Calculated properties

At the GGA-PBEsol level, Ca$_{2}$SnF$_{8}$ [C2/m] (+0.75% shear strain between [010] and [001]) shows a strain-induced change in total energy of 0.037 meV/atom and a σ$_{shear}$ of 0.115 GPa.